Computed values

Calculations on Sb on Si's site next to a vacancy of Si in diamond cubic Si (space group Fd-3m) (charge 0, spin 1/2, about Cs symmetry, nucleus: Si with 3 Si at 2.34 to 2.35 Å and 1 Sb at 2.59 Å, 6.02 Å from the atom with the most spin) with PBEsol on HSE06 geometries (remark: the ground state is unsure; the isotropic part lacks core polarization) yield an A_iso(²⁹Si) of -11.2 MHz and a ²⁹Si anisotropic hyperfine parameter b (with A∥ = a + 2b) of -4.83 MHz.

With HSE06, we obtain for W in an interstitial position in 4H-SiC (4H polytype, charge +1, spin 1/2, about C3v symmetry, nucleus: Si with 4 C at 1.77 to 2.05 Å and 1 W at 2.21 Å, 2.21 Å from the atom with the most spin, mean of 3 alike) (remark: the isotropic part lacks core polarization) an A_iso(²⁹Si) of 13.0 MHz and a ²⁹Si anisotropic hyperfine parameter b (with A∥ = a + 2b) of -1.58 MHz.

With HSE06, we obtain for the complex formed by B substituting for Si and C substituting for N in beta-Si3N4 (charge +1, spin 1/2, on the N site with 3 Si at a mean 1.73 Å, about C1 symmetry, nucleus: Si with 3 N at 1.71 to 1.73 Å and 1 C at 1.88 Å, 1.88 Å from the atom with the most spin) (remark: the isotropic part lacks core polarization) an A_iso(²⁹Si) of 26.4 MHz and a ²⁹Si anisotropic hyperfine parameter b (with A∥ = a + 2b) of -1.92 MHz.